According to DFT-PBEsol, the (010) surface of Cd3ZnTe4 in Cm (4.5 Å film) has an ionization potential (IP) of 5.57 eV.

At the DFT (r2SCAN) level, Zn_Al (next to 4 As) in monoclinic ordered Ga₀.₅Al₀.₅Sb₀.₂₅As₀.₇₅ in C2, monoclinic (1 in every 12 substituted) (remark: doubtful: it includes the strain energy of another functional's geometry) shows a ΔE_sub of 0.91 eV.

At the revPBE+D3(BJ) level, monoclinic ordered Sn₀.₅Ge₀.₅SSe in Pm, monoclinic (remark: doubtful) shows a hole effective mass (harmonic mean over directions) of 0.567 mₑ.

According to PET-OMat-S (machine-learned potential), the (010) surface of Ni2Cu3Al5 in Cm (4.0 Å film) has a surface energy of 1.46 J/m2.